First-principles data

Crystal	Space group	System	Functional	Remark	Result
NbSi$_{2}$ (niobium disilicide)	P6$_{2}$22	0.2 at% Nb above stoichiometry	r2SCAN + dilute-defect thermodynamics	this method missed its lab check on diffusion in compounds	effective activation energy at 300 °C of diffusion by the Si vacancy, formation plus migration (in the basal plane) 1.79 eV; effective activation energy at 300 °C of diffusion by the Si interstitial, formation plus migration (in the basal plane) 4.84 eV
Zr$_{2}$Si (dizirconium silicide)	I4/mcm	0.2 at% Zr above stoichiometry	PBEsol + dilute-defect thermodynamics	the same calculation in r2SCAN missed its lab check on diffusion in compounds; a lower path may exist	effective activation energy at 300 °C of diffusion by the Si vacancy, formation plus migration (in the basal plane) 6.12 eV; effective activation energy at 300 °C of diffusion by the Si antisite-vacancy pair, formation plus migration (in the basal plane) 11.84 eV; effective activation energy at 300 °C of diffusion by the Zr antisite-vacancy pair, formation plus migration (in the basal plane) 5.08 eV; effective activation energy at 300 °C of diffusion by the divacancy, formation plus migration (in the basal plane) 6.13 eV; effective activation energy at 300 °C of diffusion by the Si interstitial, formation plus migration (in the basal plane) 7.31 eV; effective activation energy at 300 °C of diffusion by the Zr interstitial, formation plus migration (in the basal plane) 5.15 eV
YSi (yttrium monosilicide)	Cmcm	0.2 at% Si above stoichiometry	r2SCAN + dilute-defect thermodynamics	this method missed its lab check on diffusion in compounds; a lower path may exist	effective activation energy at 300 °C of diffusion by the Si vacancy, formation plus migration (along b) 7.75 eV; effective activation energy at 300 °C of diffusion by the Y vacancy, formation plus migration (along b) 3.33 eV; effective activation energy at 300 °C of diffusion by the Si antisite-vacancy pair, formation plus migration (along b) 2.09 eV; effective activation energy at 300 °C of diffusion by the Y antisite-vacancy pair, formation plus migration (along b) 13.49 eV; effective activation energy at 300 °C of diffusion by the divacancy, formation plus migration (along b) 5.47 eV; effective activation energy at 300 °C of diffusion by the Si interstitial, formation plus migration (along b) 3.03 eV
ZrSi	Cmcm	0.2 at.% excess Si	PBEsol + dilute-defect thermodynamics	the same calculation in r2SCAN missed its lab check on diffusion in compounds; a lower path may exist	effective activation energy at 300 °C of diffusion by the Si vacancy, formation plus migration (along b) 9.06 eV; effective activation energy at 300 °C of diffusion by the Zr vacancy, formation plus migration (along b) 5.77 eV; effective activation energy at 300 °C of diffusion by the Si antisite-vacancy pair, formation plus migration (along b) 4.07 eV; effective activation energy at 300 °C of diffusion by the Zr antisite-vacancy pair, formation plus migration (along b) 14.78 eV; effective activation energy at 300 °C of diffusion by the divacancy, formation plus migration (along b) 7.17 eV; effective activation energy at 300 °C of diffusion by the Si interstitial, formation plus migration (along b) 5.60 eV
W$_{5}$Si$_{3}$ (pentatungsten trisilicide)	I4/mcm	0.2 at% W above stoichiometry	PBEsol + dilute-defect thermodynamics	the same calculation in r2SCAN missed its lab check on diffusion in compounds	effective activation energy at 300 °C of diffusion by the Si vacancy, formation plus migration (along c) 1.67 eV; effective activation energy at 300 °C of diffusion by the W vacancy, formation plus migration (along c) 3.60 eV; effective activation energy at 300 °C of diffusion by the Si interstitial, formation plus migration (along c) 5.65 eV
TiSi$_{2}$ (titanium disilicide)	Cmcm	0.2 at% Ti above stoichiometry	PBEsol + dilute-defect thermodynamics	the same calculation in r2SCAN missed its lab check on diffusion in compounds	effective activation energy at 300 °C of diffusion by the Si vacancy, formation plus migration (along c) 0.57 eV; effective activation energy at 300 °C of diffusion by the Si interstitial, formation plus migration (along c) 6.05 eV
IrSi	Pnma	0.2 at.% excess Si	RPBE + dilute-defect thermodynamics	the same calculation in r2SCAN missed its lab check on diffusion in compounds; the perfect crystal would probably distort at 0 K; the crystal distorts easily, so it may depend on the cell; may not be converged with the cell's size	effective activation energy at 300 °C of diffusion by the Si vacancy, formation plus migration (along b) 4.38 eV; effective activation energy at 300 °C of diffusion by the Ir antisite-vacancy pair, formation plus migration (along b) 8.35 eV; effective activation energy at 300 °C of diffusion by the Ir interstitial, formation plus migration (along b) 5.05 eV; effective activation energy at 300 °C of diffusion by the Si interstitial, formation plus migration (along b) 1.85 eV
Ti$_{5}$Si$_{3}$ (pentatitanium trisilicide)	P6$_{3}$/mcm	0.2 at% Ti above stoichiometry	RPBE + dilute-defect thermodynamics	the same calculation in r2SCAN missed its lab check on diffusion in compounds; a lower path may exist	effective activation energy at 300 °C of diffusion by the Si vacancy, formation plus migration (in the basal plane) 4.93 eV; effective activation energy at 300 °C of diffusion by the Si antisite-vacancy pair, formation plus migration (in the basal plane) 10.35 eV; effective activation energy at 300 °C of diffusion by the Ti antisite-vacancy pair, formation plus migration (in the basal plane) 3.98 eV; effective activation energy at 300 °C of diffusion by the Si interstitial, formation plus migration (in the basal plane) 6.71 eV; effective activation energy at 300 °C of diffusion by the Ti interstitial, formation plus migration (in the basal plane) 4.57 eV
TiSi (titanium monosilicide)	Pnma	0.2 at% Ti above stoichiometry	PBEsol + dilute-defect thermodynamics	the same calculation in r2SCAN missed its lab check on diffusion in compounds	effective activation energy at 300 °C of diffusion by the Si vacancy, formation plus migration (along c) 3.56 eV; effective activation energy at 300 °C of diffusion by the Ti vacancy, formation plus migration (along c) 7.58 eV; effective activation energy at 300 °C of diffusion by the divacancy, formation plus migration (along c) 5.87 eV; effective activation energy at 300 °C of diffusion by the Si interstitial, formation plus migration (along c) 7.42 eV
Ta2Si	I4/mcm	0.2 at.% excess Si	PBEsol + dilute-defect thermodynamics	the same calculation in r2SCAN missed its lab check on diffusion in compounds	effective activation energy at 300 °C of diffusion by the Si vacancy, formation plus migration (along c) 5.57 eV; effective activation energy at 300 °C of diffusion by the Ta vacancy, formation plus migration (along c) 4.95 eV; effective activation energy at 300 °C of diffusion by the Ta antisite-vacancy pair, formation plus migration (along c) 11.42 eV; effective activation energy at 300 °C of diffusion by the divacancy, formation plus migration (along c) 6.70 eV; effective activation energy at 300 °C of diffusion by the Si interstitial, formation plus migration (along c) 4.46 eV; effective activation energy at 300 °C of diffusion by the Ta interstitial, formation plus migration (along c) 9.25 eV
LuSi	Cmcm	0.2 at.% excess Si	RPBE + dilute-defect thermodynamics	the same calculation in r2SCAN missed its lab check on diffusion in compounds; a lower path may exist	effective activation energy at 300 °C of diffusion by the Si vacancy, formation plus migration (along b) 7.02 eV; effective activation energy at 300 °C of diffusion by the Lu antisite-vacancy pair, formation plus migration (along b) 12.16 eV; effective activation energy at 300 °C of diffusion by the Si antisite-vacancy pair, formation plus migration (along b) 2.28 eV; effective activation energy at 300 °C of diffusion by the divacancy, formation plus migration (along b) 4.91 eV
CaSi (calcium monosilicide)	Cmcm	0.2 at% Si above stoichiometry	PBEsol + dilute-defect thermodynamics	the same calculation in r2SCAN missed its lab check on diffusion in compounds; a lower path may exist	effective activation energy at 300 °C of diffusion by the Si vacancy, formation plus migration (along a) 6.05 eV; effective activation energy at 300 °C of diffusion by the Ca antisite-vacancy pair, formation plus migration (along a) 9.66 eV; effective activation energy at 300 °C of diffusion by the Si antisite-vacancy pair, formation plus migration (along a) 1.33 eV; effective activation energy at 300 °C of diffusion by the divacancy, formation plus migration (along a) 4.51 eV; effective activation energy at 300 °C of diffusion by the Si interstitial, formation plus migration (along a) 1.80 eV
ZrSi$_{2}$ (zirconium disilicide)	Cmcm	0.2 at% Zr above stoichiometry	RPBE + dilute-defect thermodynamics	the same calculation in r2SCAN missed its lab check on diffusion in compounds	effective activation energy at 300 °C of diffusion by the Si vacancy, formation plus migration (along b) 1.50 eV; effective activation energy at 300 °C of diffusion by the Si interstitial, formation plus migration (along b) 5.02 eV
VSi$_{2}$ (vanadium disilicide)	P6$_{2}$22	0.2 at% Si above stoichiometry	RPBE + dilute-defect thermodynamics	the same calculation in r2SCAN missed its lab check on diffusion in compounds	effective activation energy at 300 °C of diffusion by the Si vacancy, formation plus migration (in the basal plane) 3.42 eV; effective activation energy at 300 °C of diffusion by the Si interstitial, formation plus migration (in the basal plane) 4.12 eV
NiSi (nickel monosilicide)	Pnma	0.2 at% Si above stoichiometry	RPBE + dilute-defect thermodynamics	the same calculation in r2SCAN missed its lab check on diffusion in compounds	effective activation energy at 300 °C of diffusion by the Si vacancy, formation plus migration (along a) 3.77 eV; effective activation energy at 300 °C of diffusion by the divacancy, formation plus migration (along a) 3.06 eV; effective activation energy at 300 °C of diffusion by the Ni interstitial, formation plus migration (along a) 4.18 eV; effective activation energy at 300 °C of diffusion by the Si interstitial, formation plus migration (along a) 3.04 eV
TaSi$_{2}$ (tantalum disilicide)	P6$_{2}$22	0.2 at% Ta above stoichiometry	RPBE + dilute-defect thermodynamics	the same calculation in r2SCAN missed its lab check on diffusion in compounds	effective activation energy at 300 °C of diffusion by the Si vacancy, formation plus migration (along c) 1.69 eV; effective activation energy at 300 °C of diffusion by the Ta antisite-vacancy pair, formation plus migration (along c) 1.58 eV; effective activation energy at 300 °C of diffusion by the Si interstitial, formation plus migration (along c) 5.39 eV
ScSi	Cmcm	0.2 at.% excess Si	RPBE + dilute-defect thermodynamics	the same calculation in r2SCAN missed its lab check on diffusion in compounds; a lower path may exist	effective activation energy at 300 °C of diffusion by the Si vacancy, formation plus migration (along b) 7.01 eV; effective activation energy at 300 °C of diffusion by the Si antisite-vacancy pair, formation plus migration (along b) 2.28 eV; effective activation energy at 300 °C of diffusion by the divacancy, formation plus migration (along b) 5.06 eV; effective activation energy at 300 °C of diffusion by the Si interstitial, formation plus migration (along b) 3.43 eV
HfSi$_{2}$ (hafnium disilicide)	Cmcm	0.2 at% Si above stoichiometry	RPBE + dilute-defect thermodynamics	the same calculation in r2SCAN missed its lab check on diffusion in compounds	effective activation energy at 300 °C of diffusion by the Si vacancy, formation plus migration (along a) 2.21 eV; effective activation energy at 300 °C of diffusion by the Hf antisite-vacancy pair, formation plus migration (along a) 6.02 eV; effective activation energy at 300 °C of diffusion by the Si interstitial, formation plus migration (along a) 3.72 eV
Ni$_{2}$Si (dinickel silicide)	Pnma	0.2 at% Si above stoichiometry	r2SCAN + dilute-defect thermodynamics	this method missed its lab check on diffusion in compounds; a lower path may exist	effective activation energy at 300 °C of diffusion by the Si vacancy, formation plus migration (along a) 4.88 eV; effective activation energy at 300 °C of diffusion by the Ni antisite-vacancy pair, formation plus migration (along a) 8.41 eV; effective activation energy at 300 °C of diffusion by the divacancy, formation plus migration (along a) 3.68 eV
LaSi2	I41/amd	0.2 at.% excess Si	r2SCAN + dilute-defect thermodynamics	this method missed its lab check on diffusion in compounds	effective activation energy at 300 °C of diffusion by the Si vacancy, formation plus migration (along c) 1.79 eV; effective activation energy at 300 °C of diffusion by the La antisite-vacancy pair, formation plus migration (along c) 8.72 eV